Simulation summary

At the RPBE//r2SCAN+rVV10 level, the reaction O-W(NtBu)2(NMe2)* + H2O2 → O-W(NtBu)2(OOH)* + HNMe2 (co-reactant's ligand exchange; following O-H* + W(NtBu)2(NMe2)2 → O-W(NtBu)2(NMe2)* + HNMe2; the grafted W is bonded to one O of the surface) on α-cristobalite SiO$_2$(101) surface with 4.9 single silanol groups/nm² (1.63 nm² cell) (remark: r2SCAN+rVV10 missed its lab check on barriers) shows a ΔE‡ relative to the adsorbed reactants of 0.92 eV, a transition-state energy relative to the separated reactants of 0.71 eV, an activation barrier for the reverse reaction, starting from the adsorbed products of 0.88 eV and an overall energy barrier including desorption (largest rise from any state to a subsequent one) of 0.92 eV.